When the reaction Al-O + H2O → Al-OH + H-O of one molecule with one Al-O bond in amorphous-phase Al2O3 (at the TS geometry, for one 1.95 Å bond chosen as representative, with 5 O around the Al under attack and 3 Al around the leaving O, at 98° and 121° to the bond) is calculated with r2SCAN+rVV10 (remark: a learned potential made the glass; other bonds change too), the Bader charge on the attacked Al atom is 2.51 e, the partial charge (Bader) on the leaving O is -1.64 e, the QTAIM charge of the molecule's O atom is -1.45 e and the Bader charge q(H) of the transferred atom is 0.64 e.